Calculated properties

Compound	Symmetry	Functional	Result
lanthanum hafnium oxynitride	I212121	r2SCAN meta-GGA	E_hull 4 meV/atom; crystal binding energy relative to isolated atoms 7.26 eV per atom; density 8.68 g/cm3; formation energy E_f calculated with spin–orbit coupling (SOC) -3.106 eV per atom
Na2SiO2(OH)2·5H2O	P21	r²SCAN+rVV10	bulk modulus B 38 GPa
AuCu3-type USn3	-	r2SCAN meta-GGA	ωp 5.54 eV; root-mean-square Fermi velocity 6.44 ×10⁵ m/s; ρλ 11.4 ×10⁻¹⁶ Ω m²
Rb4Mg3VF12	Im-3m	r²SCAN+U	E_VBM − E_VBM(opposite spin) 4.53 eV; opposite-spin conduction band edge above the CBM 0.16 eV